- α-PbO2-type (TiO2)_12 cell with Zn occupying 2 and Ta occupying 4 of the Ti positions, most favorable arrangement found, no external stress: LDA (remark: the same calculation in r2SCAN+rVV10 missed its lab check; these methods wrongly put other TiO2 phases below rutile; the α-PbO2-type cell's phonons weren't tested) energy relative to the rutile phase -20.7 meV per formula unit
- (Mg, Sb) co-doped anatase TiO2 (1 Mg_Ti + 2 Sb_Ti in 16 f.u.), most favorable arrangement found, no external stress: LDA (remark: the same calculation in r2SCAN+rVV10 missed its lab check; the rutile cell can't hold a distortion that may lower it; these methods wrongly put other TiO2 phases below rutile) energy relative to the rutile phase 21.2 meV per formula unit
- anatase TiO2 with 1 Ti replaced by C in a supercell of 16 formula units, cell relaxed at zero pressure: r²SCAN+rVV10 (remark: this method missed its lab check; these methods wrongly put other TiO2 phases below rutile) energy relative to the rutile phase 21.6 meV per formula unit